Formula  Symmetry  System  Theory  Result
InAl3Sb2As2  R3m  -  vdW-DF2  calculated band gap 0.0 eV
AuCuBi2O2S2  P-4m2  -  LDA  formation energy -0.7 eV per atom
NdScAs  I4/mmm  -  r2SCAN+SOC  magnetic moment 1.6 μB per atom
selenium monosulfide  C2  -  rev-vdW-DF2  electron effective mass 0.58 electron masses
Ti3TaC3  Cmcm  +1.6% biaxial strain in the (010) plane  PBEsol  volume 12 Å³ per atom
Na3Ag3As2  R-3m  ε_[1-100] = +1.2%, uniaxial  HSE06  calculated smallest direct gap 1.100 eV; energy relative to the unstrained cell 0.268 meV/atom; uniaxial stress, positive in tension 0.316 GPa
BaSr2Mg3O6  C2  +3% shear, axes [100] and [010]  EV93  electron effective mass 0.44 electron masses
Cr5B3  I4/mcm  at 12 GPa  optB88-vdW  density of states within about 0.4 eV of the Fermi level 0.762 states/eV per atom
Y4PdO7  C2/m  in the unit cell of La4PdO7  HSE06  calculated smallest direct gap 2.430 eV
BeCd2SSe2  Cm  -  HSE06  formation energy -0.8 eV per atom
S7O6F30  R-3  -  rVV10  lowest optical phonon at the zone centre (negative if imaginary) 33.47 cm⁻¹
Co2Pd2Mn  I4mm  -  PET-OMat-S (machine-learned potential)  volume 13 Å³ per atom